DFT results

Ir3Co7 (Amm2, #38)
functional: r2SCAN
energy of formation: 0.05 eV per atom

Ga7Pd12Sr2(11-20) surface (P-6, #174)
functional: r2SCAN
surface energy: 1.28 J/m²